First-principles data

| formula | case | method | remark | quadrupole coupling C_Q of ¹⁷O [MHz] | field-gradient asymmetry η |
|---|---|---|---|---|---|
| low-density amorphous structure of InGaZnO₄ at 4.75 grams per cubic centimetre | O atom (neighbours Ga at 1.92 Å (which has 4 O), In at 2.19 Å (5 O), In at 2.23 Å (5 O), Zn at 2.23 Å (4 O); 3.85 Å from the defect) at an O vacancy (charge 0; the missing O was bonded to 2 Ga and 1 Zn; nearest metals Ga at 2.1 Å, Ga at 2.4 Å, Zn at 2.6 Å, In at 3.6 Å and In at 3.6 Å) | HSE06 on r2SCAN geometries | such values missed their lab check; a learned potential made the glass | 4.11 | 0.46 |